Al3PAs2 [P3m1]; MACE-MPA-0 (machine-learned potential) (remark: without LO-TO splitting); highest Γ-point phonon frequency 408 cm^-1
SnSiO<sub>4</sub> [P2<sub>1</sub>/c]; HSE06@PBE; theoretical smallest valence-to-conduction band gap at the same k-point 3.983 eV
Sr2TiPbO6 [P4/mmm]; PBE; V/N 14 Å³/atom
GaAlN<sub>2</sub> [P3m1], +0.5% biaxial strain in the (0001) plane; PBE; a 3.189 Å; c-axis lattice parameter 5.134 Å; crystal density 4.580 g/cc; average nearest-neighbour interatomic distance 1.927 Å; shortest Ga–neighbor distance in the first coordination shell 1.958 Å; distance from Ga to its farthest first-shell neighbor 1.987 Å
sinoite (disilicon dinitride oxide), -1% biaxial strain in the (010) plane; PBEsol; total energy per atom referenced to zero strain 2.408 meV atom⁻¹; mean biaxial stress (tension positive) -3.202 GPa
Ti<sub>8</sub>CN<sub>7</sub> [Cmmm], +1% biaxial strain in the (001) plane; r2SCAN; distance from C to its farthest first-shell neighbor 2.124 Å; lattice strain perpendicular to the (001) planes -0.417 %
RhIr<sub>2</sub> [P-3m1], on the lattice of RhCo2; PBEsol; density of states within about 0.2 eV of the Fermi energy 0.799 states/eV per atom; mean magnitude of the group velocity on the Fermi surface 7.435 10⁵ m/s
HgZn3S2Se2 [Cm], +0.75% uniaxial strain along [100]; PBEsol; V/N 22 Å³/atom
GaAl<sub>4</sub>P<sub>5</sub> [Cm], -1% biaxial strain in the (001) plane; PBEsol; a 12.69 Å; b 3.826 Å; c-axis lattice parameter 9.478 Å; crystal density 2.739 g/cc; average nearest-neighbour interatomic distance 2.353 Å; shortest Al–neighbor distance in the first coordination shell 2.354 Å
Li<sub>2</sub>Br<sub>3</sub> [R-3c]; PBEsol; crystal density 3.792 g/cc; average nearest-neighbour interatomic distance 2.581 Å; a 6.826 Å; c-axis lattice parameter 16.51 Å; average of the 6 shortest interatomic distances from the Li site 2.655 Å
Mg<sub>10</sub>GeBi [C2], at 3 GPa; PBEsol; V/N 21 Å³/atom
palladium [Fm-3m], +1% uniaxial strain along [111], other dimensions held; PBEsol; density of states within about 0.2 eV of the Fermi energy 2.161 states/eV per atom; mean magnitude of the group velocity on the Fermi surface 2.920 10⁵ m/s; total energy per atom referenced to zero strain 1.152 meV atom⁻¹; applied uniaxial stress (σ > 0 for tension) 2.933 GPa
Sc<sub>2</sub>InN<sub>3</sub> [P-3m1]; PET-OMat-S (machine-learned potential); Voigt–Reuss–Hill shear modulus 109.7 GPa; Young's modulus (Voigt–Reuss–Hill average) 273.4 GPa; C<sub>11</sub> 357.8 GPa; C<sub>12</sub> 101.8 GPa; C<sub>13</sub> 88.37 GPa; C<sub>33</sub> 343.8 GPa
lutetium orthoniobate [P2<sub>1</sub>]; PBE; heat of formation -3.2 eV per atom
B27 titanium monosilicide; PBE; V/N 15 Å³/atom
CuAu-I GaAlAs<sub>2</sub>, +2% uniaxial strain along [001], other dimensions held; PET-OMat-S (machine-learned potential); total energy per atom referenced to zero strain 2.832 meV atom⁻¹; applied uniaxial stress (σ > 0 for tension) 1.943 GPa